DFT results

compound	symmetry	system	method	surface formation energy [J/m²]
Sr3CuPtO6	#15	(11-1) surface plane, Sr-terminated, with Sr and 2 O beneath	DFT-r2SCAN	1.0
skippenite (Bi2TeSe2)	-	(01-111) surface plane, Se-terminated, with Bi and Te beneath	r²SCAN+rVV10	0.3
PdTe2	Cmce	(110) surface, ending in Te over Pd	r²SCAN+rVV10	0.7
Ge3SeS2	#11	(001) surface plane, S-terminated, with Ge beneath	r²SCAN+rVV10	0.3